r2SCAN meta-GGA predicts that K2TiSiO5 (Cmc2_1) has a crystal density of 2.44 g/cm³, a formation energy with respect to competing phases of 34 meV per atom and a cohesive energy E_c of 5.61 eV per atom.